LDA predicts that NbCo4Mo in C2/m has a net magnetic moment μ of 0.4 Bohr magnetons per atom.

HSE06 predicts that H-type lanthanum disilicate (under uniaxial strain of -1.5% in the [010] direction) has a theoretical minimum direct band gap of 6.909 eV.

HSE06 predicts that YScO4 in Cm has a ΔEf of -3.1 eV atom⁻¹.

PBEsol gives sigma-phase Ta2Al a volume per atom of 17 Å3/atom.

PBEsol gives B5N4P in I-4m2 a volume per atom of 7 Å3/atom.

PET-OMat-S (machine-learned potential) gives TaNb2CN2 in P3m1 a volume per atom of 11 Å3/atom.

vdW-DF3-opt2 gives zinc blende beryllium sulfide a volume per atom of 14 Å3/atom.

DD-RSH-CAM predicts that alpha-tellurium dioxide in P41212 (biaxially strained by +3% in the (001) plane) has a photon energy at which the absorption coefficient reaches 10 μm⁻¹ of 5.059 eV, a reflectance R at λ = 589 nm of 13.30 %, a refractive index at 589 nm of 2.148, a k (589 nm) of 0.000, a refractive index at 193 nm of 2.669 and a k (193 nm) of 1.250. Measurements on unstrained TeO2 (P41212) find a refractive index of 2.26 (at 633 nm).

r2SCAN gives PtAg3 in Pm-3m a mean carrier speed at the Fermi energy of 9.475 10⁵ m/s, a Voigt–Reuss–Hill shear modulus of 37.30 GPa, a VRH Young's modulus of 102.5 GPa, a C11 of 162.6 GPa, a C12 of 121.7 GPa and a C44 of 55.74 GPa.

r2SCAN gives SrIn in P63/mmc a ΔEf of -0.4 eV atom⁻¹.

GW (G₀W₀@PBEsol) predicts that Tl3AsSe3 in R3m has a theoretical minimum direct band gap of 0.700 eV. As measured, Tl3AsSe3 (R3m) has a band gap of 1.3 eV.

HSE06 predicts that Ti7FeN2 in Fm-3m (remark: not the ground state; doubtful) has a lowest optical phonon frequency at Γ (imaginary shown as negative) of 63.56 cm^-1.

SevenNet-0 (machine-learned potential) predicts that ZrNiAuSi2 in I-4m2 has a lowest optical phonon frequency at Γ (imaginary shown as negative) of 74.48 cm^-1.

MACE-MPA-0 (machine-learned potential) predicts that Hf4Fe3Rh in P4/mmm has a Voigt–Reuss–Hill shear modulus of 67.64 GPa, a VRH Young's modulus of 175.8 GPa, a C11 of 242.5 GPa, a C12 of 90.10 GPa, a C13 of 105.1 GPa and a C33 of 232.1 GPa.

rev-vdW-DF2 gives PbSe3 in P21/m a ΔEf of -0.2 eV atom⁻¹.

r2SCAN gives Ni3In4Sn in P4mm (remark: doubtful) a DOS near EF (about ±0.2 eV) of 0.420 states/eV per atom.

B3PW91 predicts that Ga8Te5Se3 in Pm (Pm order with 47% unlike pairs) (remark: doubtful: the result may owe much to the strain of another method's geometry) has a theoretical E_gap of 1.5 eV.

PET-OMAD-S (machine-learned potential) gives Zn2PN3 in Cmce (remark: without LO-TO splitting) a highest Γ-point phonon frequency of 1115 cm^-1.

r2SCAN predicts that B2 scandium antimonide has a DOS near EF (about ±0.2 eV) of 1.038 states/eV per atom.

PBEsol gives LiIr2AgO6 in R3 (uniaxial [11-20] strain of +2%, laterally clamped) a theoretical E_gap of 0.0 eV.

HSEsol+SOC gives Zr3PdNiCuAl3 in P-6 (biaxially strained by +1.5% in the (11-20) plane) a DOS near EF (about ±0.2 eV) of 0.426 states/eV per atom.

RPA@r2SCAN predicts that ordered IrIn0.2Al0.8 in P4/mmm has a ΔEf of -0.8 eV atom⁻¹.

PET-OMat-S (machine-learned potential) gives GaAl2Sb3 in P3m1 a Voigt–Reuss–Hill shear modulus of 27.89 GPa, a VRH Young's modulus of 69.56 GPa, a C11 of 86.35 GPa, a C12 of 30.85 GPa, a C13 of 20.63 GPa and a C33 of 95.87 GPa.

PBEsol gives MgTiS3 in C2/c (using the MgSiS3 cell parameters) a directional harmonic mean hole mass ⟨1/mh*⟩⁻¹ of 1.219 m0.

HSE06+D3 gives Ge2H6O2S in Cmcm a theoretical minimum direct band gap of 4.346 eV and a directional harmonic mean hole mass ⟨1/mh*⟩⁻¹ of 1.569 m0.

PET-OMAD-S (machine-learned potential) predicts that BePb3S4 in R-3m (remark: without LO-TO splitting) has a highest Γ-point phonon frequency of 359 cm^-1.

HSE06 predicts that CaTiIrAl in P4/nmm (biaxially strained by -1.5% in the (110) plane) has a theoretical E_gap of 0.0 eV.

r2SCAN predicts that ordered BaZn3.5Cd0.5 in P-4m2 (under uniaxial strain of -1% in the [110] direction) has a mean lateral strain ε_lat of 0.486 %.

r2SCAN gives Ta2MoGe2Si4 in C2 a ΔEf of -0.3 eV atom⁻¹.

r2SCAN gives Mn2CoPt2Pd3 in Amm2 (under 10 GPa) a DOS near EF (about ±0.2 eV) of 0.476 states/eV per atom, a spin polarization ratio near the Fermi energy of -14.71 % and a largest atomic spin magnetic moment of 3.885 μB.

rSCAN gives NbNi2Al in P4/mmm a volume per atom of 13 Å3/atom.

HSE06 gives CsTlTcFCl5 in P4mm (remark: doubtful: the cells may be in different spin or electronic states, so their differences needn't come from the stated change) a DOS near EF (about ±0.4 eV) of 0.347 states/eV per atom.